Task: estimate the r²SCAN-D4//PBE0-D3(BJ) result for gaseous ScCp2Cl (10 Pa in 100 Pa of N2) (remark: not checked against measurements).
Answer: log10 of the equilibrium fraction of formula units present as monomers at 100 °C -2.9, log10 of the equilibrium fraction of formula units present as monomers at 200 °C -0.7, log10 of the equilibrium fraction of formula units present as monomers at 300 °C 0.0 and log10 of the equilibrium fraction of formula units present as monomers at 400 °C 0.0